Simulation summary

r2SCAN+rVV10 run on thallium silver copper iodide Tl2AgCuI4 (space group I-42m) finished: band center ε_3d − E_VBM of occupied Cu states = -0.83 eV, number of electrons in occupied 5p states per I atom = 5.3, band center ε_5p − E_VBM of occupied I states = -2.57 eV
HSE06 run on Ba2ZnSc(BO3)3 (space group P-1) finished: theoretical band gap E_g = 6.00 eV
r2SCAN+rVV10 run on TlYGeS4 (space group P21/m) finished: E_f = -1.18 eV atom⁻¹
r2SCAN+rVV10 run on C6H6O5S (space group P21/c) finished: valence-band separation E_v1 − E_v2 = 0.00 eV
r2SCAN+rVV10 run on calcium cadmium tin bromide Ca2CdSnBr8 (space group P2/m) finished: band center ε_4p − E_VBM of occupied Br states = -2.31 eV
r2SCAN+U run on sodium chromium fluoride Na2CrF4 (space group P21/c) finished: spontaneous magnetization = 0.53 T
r2SCAN run on Zr3NiIr2Zn3 intermetallic (space group P-62m) finished: volume-specific absorption cross-section σ_abs/V of a small sphere in H₂O (400–700 nm) = 13 μm²/μm³, volume-specific absorption cross-section σ_abs/V of a small sphere in H₂O (700–1350 nm) = 5.5 μm²/μm³
r2SCAN+rVV10 run on PaSe2BrCl (space group P-1) finished: volume = 30.1 Å³ per atom
r2SCAN+rVV10 shifted to the HSE06 gap run on C15H13NO5 (space group P1) finished: direct absorption edge (α = 1 μm⁻¹) = 3.41 eV, theoretical absorption edge offset above E_g = 0.19 eV, direct absorption edge (α = 10 μm⁻¹) = 4.12 eV, direct absorption coefficient at 589 nm = 0.00 per μm, ideal solar cell efficiency η (thickness L = 0.5 μm, direct absorption) = 1.4 %
r2SCAN run on Sr2Zn7Ga intermetallic (space group P-4m2) finished: width of the hyperbolic region = 0.00 eV, mean interband ε″ (800–2500 nm) = 32
r2SCAN+rVV10 run on C4H8N2O4 (space group Pbca) finished: minimum H–O interatomic distance = 1.00 angstrom, minimum H–N interatomic distance = 1.02 angstrom, minimum C–H interatomic distance = 1.10 angstrom, minimum C–O interatomic distance = 1.24 angstrom
r2SCAN run on Hf3Zr2TaN6 (space group C2/m) finished: magnitude of e²qQ/h at the Ta site = 109 MHz, highest nuclear quadrupole resonance frequency of tantalum = 23.3 MHz